monoclinic Ag$_{2}$AlInO$_{4}$ (C2/m, No. 12) was studied in LDA (VWN) (remark: doubtful: it includes the strain energy of another functional's geometry), where its energy of mixing from AgAlO2 and AgInO2 in the R-3m structure equals 53.17 meV/atom.